Formula, Symmetry, Case, Method, Remark, Result
Al-precovered Ru(0001) slab (13.2 Al atoms/nm²) with adsorbed Ru(acac)3, -, "1.59 nm² cell, acac: acetylacetonate", optB88-vdW//rev-vdW-DF2, the same calculation in rev-vdW-DF2 missed its lab check on clean surfaces; the search may have missed a lower arrangement of the layer, adsorption energy E_ads (negative = bound) -0.82 eV
the gas-phase reaction BiH2(SH) → BiH + H2S, -, -, transition-state theory on CCSD(T)//PBE0-D3(BJ), not checked against measurements; the products need a change of spin, log10 of the high-pressure-limit rate constant in s⁻¹ at 200 °C -0.4; log10 of the high-pressure-limit rate constant in s⁻¹ at 300 °C 2.0; log10 of the high-pressure-limit rate constant in s⁻¹ at 400 °C 3.7
cubic GaAs, -, "H interstitial, charge 0, spin 1/2, about C3v symmetry, nucleus: Ga with 4 As at 2.44 to 2.46 Å, 5.86 Å from the atom with the most spin, mean of 3 alike", DD-PBE0 on HSE06 geometries, this charge is never the stable one, spin-up minus spin-down electron count in the atom's Voronoi cell 0.014 electrons
amorphous In-Ga-Zn oxide (In:Ga:Zn = 3:2:1), -, "Zn atom (bonded to 5 O; 3.52 Å from the defect) at an O vacancy holding one H (charge -1; as H on metal; the missing O was bonded to 2 In and 2 Ga; nearest metals Ga at 2.0 Å, In at 2.1 Å, In at 2.2 Å, Ga at 2.2 Å and In at 3.5 Å)", r²SCAN, "such values missed their lab check; a learned potential made the glass; metals trap two of the electrons, and in HSE06 such forms are almost never as stable as charge +1", C_Q(⁶⁷Zn) -12.7 MHz; EFG tensor asymmetry 0.74
wurtzite GaN with Sc on 16.7% of the cation sites, -, "(0001) film at +1% biaxial strain, one quasi-random Ga40Sc8N48 cell, lowest unconstrained path found for polarization reversal in 48 formula units", r2SCAN+rVV10, -, volume per cation site at the transition state 24.16 Å3; c/a (TS) 1.600; calculated electronic band gap (at the transition state) 2.34 eV
gaseous InCl3(OMe2), -, name: trichloro(dimethyl ether)indium, ωB97M-V//ωB97X-D3(BJ), not checked against measurements, first vertical ionization energy 11.17 eV; ionization energy (adiabatic) 10.12 eV; VEA 0.12 eV; electron affinity (adiabatic) 1.53 eV; vertical detachment energy of the anion 2.71 eV
gas-phase ion-pair formation e⁻ + Ti(NH2)(NMe2)2 → Ti(NMe2)2⁺ + NH2⁻ + e⁻, -, -, ωB97M-V//ωB97X-D3(BJ), not checked against measurements, thermodynamic threshold energy at 0 K 9.16 eV
cubic Ni, "Fm-3m, #225", "cadmium impurity atom on the (100) facet, substitutional Cd on a step-edge Ni site of unreconstructed vicinal (9 -1 1), 11.0 Å wide terraces, one Cd every 7.3 Å along the [011] step direction", r2SCAN+rVV10 on rescaled PBEsol geometries, -, μ(Cd) 0.0 μ_B
the Σ25 (534)[11-2] symmetric tilt grain boundary in fcc Rh, -, -, LAK + Landauer transport, the same calculation in r2SCAN missed its lab check, ASR (area-specific resistance) 0.376 fΩ m²; average electron reflection coefficient 46.0 %; G/A (Landauer) 1.222 ×10¹⁵ S/m²
gaseous GaH2Br⁻, -, "doublet, anion of: bromodihydridogallium", ωB97X-D3(BJ), -, q_Hirshfeld(Ga) -0.13 e; per-atom H Hirshfeld charge -0.21 e; q_Hirshfeld(Br) -0.46 e; spin population (Hirshfeld) of the gallium atom 0.78; Hirshfeld spin on each H 0.07; spin population (Hirshfeld) of the bromine atom 0.08
an O vacancy in a stack of amorphous SiO2 between TaN(001) electrodes with 4.0 more O per nm², -, "3.9 Å from the electrode's outer plane at interface 1, in the amorphous SiO2, at a site bonded to 2 Si, 8.0×10¹³ per cm²", r²SCAN, one site in one model; only its sign was checked against measurements, electron barrier shift (positive for an increase in effective work function) 0.03 eV
a bilayer of WSSe (Se-W-S from the bottom) on MoSe2 in AbA CbC stacking, -, "sites lettered from the bottom, anions in capitals, strained to a common lattice", optB86b-vdW, not checked against measurements, potential step (top vacuum minus bottom vacuum) -675.9 mV; interlayer shear mode (SM) frequency for rigid layers 10.6 1/cm; layer-breathing mode (LBM) frequency for rigid layers 25.6 1/cm
"thermal ALD of PtSi on Si-terminated PtSi(011) (axes b < a < c) from PtF6, then SiH4, then H2", -, "doses: 10 Pa for 2 s then 100 Pa for 10 s then 100 Pa for 10 s, with 5 s purges", a mean-field microkinetic model on rev-vdW-DF2 (worse than guessing on published processes), "this model missed its lab check; some by-products' volatility is assumed; saturation is unsure, as dense layers rebuild the surface; rests on which adsorbates are assumed to crowd each other; by-products leave only because the model's crowding weakens their binding; a dose's limit may be the assumed depth at some temperatures", "lower limit of the ALD temperature window (scanned from 50 to 400 °C) 175 °C; ALD process window, max. temperature (50–400 °C scanned) 400 °C"
"hydroxylated α-cristobalite SiO2(101) (single silanols, 4.9 OH/nm²)", -, "C atom (in C7H13HfN2; bonded to H, 2 C and Hf; one of 5 alike) of the adsorbed product of the step O-Hf(C5H5)(NMe2)2* + NH3 → O-Hf(C5H5)(NH2)(NMe2)* + HNMe2 (earlier: HfCp(NMe2)3 binds at O-H and loses NMe2 as HNMe2), coverage 0.61 × 10¹⁴ cm⁻²", HSE06 ΔSCF on r2SCAN+rVV10 geometries, not checked against measurements; the product may have lower forms, "C 1s core-level shift (CLS) referenced to the C atom with H, 2 C and Hf neighbors in an isolated HfCp(NMe2)3 molecule 0.64 eV"
"SiC (polytype 3C, space group F-43m, dopant Te, C-site dopant occupancy 3.12%, concentration 1.5×10²¹ cm⁻³)", -, "periodic impurity array (q = 0), undoped r2SCAN latt. params., site sym. -43m", r²SCAN, not checked against measurements, ⟨dNN⟩ around Te 2.353 Å; magnitude of the Te off-centring from the lattice site 0.00 Å; mean bond distance between the atom to be replaced and its first neighbours in the perfect host crystal 1.887 Å
HI* + F* → HF* + I* on Mo(110), -, -, harmonic transition-state theory on r2SCAN+rVV10//rev-vdW-DF2, the same calculation in rev-vdW-DF2 missed its lab check on barriers, "log10 of the forward rate constant in s⁻¹ at 200 °C, per site at unit coverages 12.0; log10 of the forward rate constant in s⁻¹ at 300 °C, per site at unit coverages 12.1; log10 of the forward rate constant in s⁻¹ at 400 °C, per site at unit coverages 12.2; log10 of the reverse rate constant in s⁻¹ at 300 °C, per site at unit coverages 4.9"
hexagonal NaTl, "P63/mmc, #194", structure optimized with r2SCAN, r2SCAN + Boltzmann transport with a constant mean free path, this method missed its lab check; so anisotropic that a polycrystal's value can lie far from the mean, "295 K ordinary Hall coeff. (low field, B along a, − for electrons, + for holes) -103 ×10⁻¹⁰ m³/C; low-field ordinary RH (295 K, H ∥ c) -18.6 ×10⁻¹⁰ m³/C; ordinary RH at 295 K (low-field limit, directional average, negative if electron-like) -74.5 ×10⁻¹⁰ m³/C"
adsorbed CH3CH(CH3)NH2 on Ni/Si-terminated NiSi(111), -, -, optB88-vdW//rev-vdW-DF2, the same calculation in rev-vdW-DF2 missed its lab check on binding energies, "adsorption Gibbs free energy ΔG_ads(T, p) at T = 200 °C and p = 10 Pa, harmonic approximation -0.27 eV; adsorption Gibbs free energy ΔG_ads(T, p) at T = 300 °C and p = 10 Pa, harmonic approximation -0.01 eV; adsorption Gibbs free energy ΔG_ads(T, p) at T = 400 °C and p = 10 Pa, harmonic approximation 0.25 eV"
Mn at the interface of a Σ13 (320)[001] symmetric tilt bicrystal of fcc Cu, -, "occupying Cu lattice sites, 1.45 solutes per nm²", LDA + Landauer transport, the same calculation in r2SCAN missed its lab check on pure metals' clean boundaries; what a magnetic solute adds depends strongly on the functional; may not be converged, ΔRA relative to the clean boundary 0.068 fΩ m²; ASR (area-specific resistance) 0.182 fΩ m²; average electron reflection coefficient 17.5 %; G/A (Landauer) 0.9628 ×10¹⁵ S/m²
rhombohedral Ti3Ni4, "R-3, #148", structure optimized with r2SCAN, GGA-PBEsol, -, ρλ along the a axis at constant λ 20.1 ×10⁻¹⁶ Ω m²; ρ₀λ product along c (constant mean free path approximation) 12.5 ×10⁻¹⁶ Ω m²; resistivity-mean free path product ρλ in the constant-λ approximation (from the orientationally averaged conductivity) 16.7 ×10⁻¹⁶ Ω m²
"substrate-free ultrathin film of anatase-type TiO2 (parent space group I41/amd, (100) orientation, 8 cation layers)", -, "2×1 surface unit cell, area 72 Å², H2O adsorbed on both sides, 4 on each", one-shot HSE06 on r2SCAN+rVV10 orbitals and geometries, not checked against measurements; these methods wrongly put other TiO2 phases below rutile, excess energy over bulk rutile (space group P42/mnm) and isolated H2O at 0 K -103.4 meV per cation; total energy of the uncleaved crystal relative to that of bulk rutile (space group P42/mnm) -90.5 meV per cation
the gas-phase dissociation PH2(SiH3) → PH2 + SiH3, -, -, B2GP-PLYP-D3(BJ)//ωB97X-D3(BJ), not checked against measurements, BDE at 0 K 2.95 eV
cubic InP, "F-43m, #216", "P vacancy at the intrinsic stacking fault on (111), in the q = +1 charge state", HSE06 on r2SCAN geometries (VASP), not checked against measurements; the reference site may not be converged; a lower structure may be missing; uncertain by about 0.005 eV from the potential step across the fault, "dopant segregation energy at the site closest to the fault plane, taken from the side of the polar fault with the lower dopant energy, negative values meaning segregation is favored -0.099 eV"
amorphous 4:2:3 indium-gallium-zinc oxide, -, "O atom (bonded to 2 In and 2 Zn; 3.02 Å from the defect) at an O vacancy (charge 0; the missing O was bonded to 4 In; nearest metals In at 2.2 Å, In at 2.2 Å, In at 2.4 Å, In at 2.4 Å and In at 3.1 Å)", r²SCAN, not checked against measurements; a learned potential made the glass; with the core hole its sign may differ, "O 1s XPS binding energy shift (initial-state approximation) referenced to the mean of all O sites in the defect-free film -0.21 eV; O 1s BE shift (initial state only, same atom, defective minus pristine) 0.25 eV"
dissociative electron attachment to gas-phase SnFBr2 yielding SnFBr⁻ + Br, -, -, ωB97M-V//ωB97X-D3(BJ), not checked against measurements, thermodynamic threshold energy at 0 K -0.22 eV
gaseous ZnCl(StBu), -, name: (tert-butanethiolato)chlorozinc, ωB97M-V without VV10//ωB97X-D3(BJ), -, electric dipole moment 2.54 D
cuprite (Cu2O), -, "H interstitial paired with O-site Cl, lowest-energy configuration for each charge state", HSEsol, the supercell may bias an open shell's anisotropy; not checked against measurements, "minimum dE_f/dε over defect orientations for biaxial tensile strain in the (001) plane, q = -1, EF at the VBM -4 meV/%; upper bound over defect orientations of the formation energy change per unit tensile biaxial strain in the (001) plane, charge -1, Fermi level at VBM 18 meV/%; minimum ∂E_form/∂ε over orientations, uniaxial tension along [110] with lateral relaxation, charge state -1, Fermi level at Ev -45 meV/%; formation energy change per unit tensile strain under [110] uniaxial stress, highest value over orientations, q = -1, EF at the valence band maximum 56 meV/%"
sublimation Cu2(C11H23N2O)2(s) → Cu2(C11H23N2O)2(g) (C11H23N2O has SMILES CC(C)N=C([N-]C(C)C)OC(C)(C)C), -, "molecular crystal of Pbca symmetry, primitive cell containing 4 formula units", rev-vdW-DF2, this method missed its lab check on differences between like compounds, ΔZPVE (solid → vapor) -4.9 kJ mol⁻¹
atomic S adsorbate on the Al-terminated RuAl (100) facet, -, "1.4 S atoms per nm², energetically preferred site", rev-vdW-DF2, this method missed its lab check on pure metals, energy of adsorption per S atom from H2S gas with release of H2 gas (negative for an exothermic process) -1.89 eV
rhombohedral ZnInGaO4, "R3m, #160", "In-site P, modeled as ordered, 1 x 10^20 defects per cm^3 of charge +2, ignoring phonon scattering by free carriers, mean over all directions", HSE06 (partly with r2SCAN force constants) + T-matrix and Boltzmann transport, "the same calculation in r2SCAN missed its lab check on dopants that give free carriers; the defect's scattering is probably a little low; the real, disordered material conducts heat much less well", κ_lat(200 K) 31.5 W/mK; κ_lat(400 K) 14.8 W/mK; κ_lat(600 K) 9.76 W/mK
C2H6(ads) → C2H5(ads) + H(ads) on the Ir(211) surface, -, -, RPBE//rev-vdW-DF2, not checked against measurements, reaction energy with each species adsorbed separately -0.61 eV
Σ33 (118)[1-10] symmetric tilt grain boundary in bcc Nb, -, -, r²SCAN, this method missed its lab check, "excess energy of the grain boundary per unit area 0.962 J m-2; excess volume per area, ΔV/A 0.08 Å"